Crystal	Space group	System	measured	Theory	Remark	Vacuum work function [eV]
C40 Ge2Ta	-	(0001) face, 6.8-Å-thick slab	-	r2SCAN meta-GGA	-	4.41
Ni2S2Tl	-	(101) film, around 7 angstroms thick, outermost sulfur swapped out for oxygen	-	DFT (PBE)	doubtful	4.15
CaFe2P2	-	(101) film, around 7 angstroms thick, outermost phosphorus swapped out for antimony	-	DFT (PBE)	-	4.56
HfSeSi	P4/nmm	(1 0 0) face, 9.0-Å-thick slab	-	DFT-LDA	-	4.83
CuNi3	-	(111) film, about 8 Å thick	-	r2SCAN meta-GGA	doubtful	4.99
CoRuSi2	-	(001) film, around 9 angstroms thick, outermost ruthenium swapped out for nickel	-	DFT (PBE)	-	4.62
MoTe8Zr	P422	(1 0 0) face, 13.1-Å-thick slab	-	DFT (PBE)	-	4.76
AgAsBa	P6_3/mmc	(11-20) face, 6.8-Å-thick slab	-	DFT-LDA	-	3.85
CaGa2	P6_3/mmc	(10-10) face, 15.7-Å-thick slab	-	DFT (PBE)	-	4.40
La2Sb	I4/mmm	(100) surface, 9.3 Å film	-	DFT (PBE)	-	2.83
hexagonal close-packed Ru	-	(0001) face, 4.3-Å-thick slab	work function = 5.52 eV (single crystal, (0001) face, photoemission)	r2SCAN+rVV10	-	5.11
TaAl	R-3m	(11-20) surface, 8.8 Å film	-	DFT (PBEsol)	-	3.84